Simulation summary

We ran transition-state theory on HSE06-D3(BJ)//r2SCAN+rVV10 on the etch step (*N)2(*NH)SiF + HF(g) + NH3(g) → (*N)2SiF2···*NH2 + NH3(g) (HF adding across the Si-N back bond (to *NH), with NH3 as the proton's relay) on β-Si3N4(0001) at surface densities of 6.0 F nm⁻² and 6.0 NH nm⁻² (1.50 nm² cell) (remark: r2SCAN+rVV10 missed its lab check on barriers; the products lie above the transition state) and found that its log10 of the rate constant of crossing the barrier in s⁻¹ (from the adsorbed state, 25 °C) is -9.7, its log10 of the rate constant of crossing the barrier in s⁻¹ (from the adsorbed state, 250 °C) is -0.8 and its log10 of the rate constant of crossing the barrier in s⁻¹ (from the adsorbed state, 600 °C) is 3.9. When the reaction SiH2Cl2(g) → SiH2Cl* + Cl* (dissociative adsorption) at the two atoms of one dimer (bare Si and bare Si) on otherwise H-covered Si(001)-2×1 (2.36 nm² cell) is calculated with transition-state theory on rev-vdW-DF2//r2SCAN+rVV10 (remark: r2SCAN+rVV10 missed its lab check on barriers), the log10 of the rate constant of crossing the barrier in s⁻¹ (from the adsorbed state, 800 °C) is 11.5 and the log10 of the rate constant of crossing the barrier in s⁻¹ (from the adsorbed state, 1000 °C) is 11.5. When the reaction O-H* + O-Zr(C5H5)(NMe2)2* → (O)2Zr(C5H5)(NMe2)* + HNMe2 (later ligand exchange; following O-H* + ZrCp(NMe2)3 → O-Zr(C5H5)(NMe2)2* + HNMe2; the grafted Zr is bonded to one O of the surface) on amorphous SiO2 surface bearing 4.1 OH groups per nm² (1.45 nm² cell) is calculated with transition-state theory on ωB97M-V//r2SCAN+rVV10 (remark: r2SCAN+rVV10 missed its lab check on barriers; one patch of a glass that a learned potential made), the log10 of the rate constant of crossing the barrier in s⁻¹ (100 °C) is 7.4, the log10 of the rate constant of crossing the barrier in s⁻¹ (200 °C) is 8.5, the log10 of the rate constant of crossing the barrier in s⁻¹ (300 °C) is 9.3 and the log10 of the rate constant of crossing the barrier in s⁻¹ (400 °C) is 9.8. We ran transition-state theory on ωB97M-V//r2SCAN+rVV10 with a CCSD(T) cluster correction on the reaction Si2H5* → SiH* + SiH4(g) (elimination from an adsorbed fragment; the group's SiH3 leaves with one of its own H atoms) at the two atoms of one dimer (Ge-Si2H5 and Ge-H) on Si(001)-(2×1):H surface, apart from the reacting sites (2.36 nm² cell) (remark: not checked against measurements; the products lie above the transition state) and found that its log10 of the rate constant of crossing the barrier in s⁻¹ (from the start of the path, 400 °C) is -0.8, its log10 of the rate constant of crossing the barrier in s⁻¹ (from the start of the path, 600 °C) is 2.5, its log10 of the rate constant of crossing the barrier in s⁻¹ (from the start of the path, 800 °C) is 4.6 and its log10 of the rate constant of crossing the barrier in s⁻¹ (from the start of the path, 1000 °C) is 6.1. When the etch step *Al + *NH2 + HCl(g) + H2O(g) → *Al-Cl + H2O(g) + NH3(g) (HCl turning NH2 into NH3, with H2O as the proton's relay) on (0001) surface of AlN with three quarters of the topmost aluminum atoms capped by NH2 and the remainder by NH3 (1.00 nm² cell) is calculated with transition-state theory on HSE06-D3(BJ)//r2SCAN+rVV10 (remark: not checked against measurements; the polar slab has an unscreened field), the log10 of the rate constant of crossing the barrier in s⁻¹ (from an intermediate, 25 °C) is -9.8, the log10 of the rate constant of crossing the barrier in s⁻¹ (from an intermediate, 250 °C) is 0.3 and the log10 of the rate constant of crossing the barrier in s⁻¹ (from an intermediate, 600 °C) is 5.7. We ran transition-state theory on rev-vdW-DF2//r2SCAN+rVV10 on the reaction O-H* + O-SiH2(NEt2)* → (O)2SiH2* + HNEt2 (later ligand exchange; following O-H* + SiH2(NEt2)2 → O-SiH2(NEt2)* + HNEt2; the grafted Si is bonded to one O of the surface) on hydroxylated (0001) surface of α-Al2O3 with a bridging OH density of 15.3 nm⁻² (1.37 nm² cell) (remark: r2SCAN+rVV10 missed its lab check on barriers; a higher saddle may lie on the way) and found that its log10 of the rate constant of crossing the barrier in s⁻¹ (100 °C) is 3.3, its log10 of the rate constant of crossing the barrier in s⁻¹ (200 °C) is 5.1, its log10 of the rate constant of crossing the barrier in s⁻¹ (300 °C) is 6.4 and its log10 of the rate constant of crossing the barrier in s⁻¹ (400 °C) is 7.2. When the reaction O-H* + AlEt3 → O-AlEt2* + C2H6 (first ligand exchange) on hydroxylated m-HfO2(-111), OH_t = 2.3 nm⁻² and OH_br = 2.3 nm⁻² (t = terminal, br = bridging) (1.31 nm² cell) is calculated with transition-state theory on ωB97M-V//r2SCAN+rVV10 (remark: r2SCAN+rVV10 missed its lab check on barriers; other bonds change too), the log10 of the rate constant of crossing the barrier in s⁻¹ (from the adsorbed state, 100 °C) is 5.4, the log10 of the rate constant of crossing the barrier in s⁻¹ (from the adsorbed state, 200 °C) is 6.9, the log10 of the rate constant of crossing the barrier in s⁻¹ (from the adsorbed state, 300 °C) is 7.9 and the log10 of the rate constant of crossing the barrier in s⁻¹ (from the adsorbed state, 400 °C) is 8.6. We ran transition-state theory on rev-vdW-DF2//r2SCAN+rVV10 on the reaction Al (second layer) + Si (top layer) → Al (top layer) + Si (second layer) (direct exchange between the top two layers; the two bonded atoms swap places directly, with no adatom or vacancy to help) on clean Si(001)-(2×1) surface, ε_xx = ε_yy = +3.0% (2.51 nm² cell) (remark: not checked against measurements; a bare dimer is flat rather than buckled in some state; its electronic state is in doubt; on this stretched face a flat dimer may be lower) and found that its log10 of the rate constant of crossing the barrier in s⁻¹ (from an intermediate, 400 °C) is 2.1, its log10 of the rate constant of crossing the barrier in s⁻¹ (from an intermediate, 600 °C) is 4.7, its log10 of the rate constant of crossing the barrier in s⁻¹ (from an intermediate, 800 °C) is 6.4 and its log10 of the rate constant of crossing the barrier in s⁻¹ (from an intermediate, 1000 °C) is 7.5.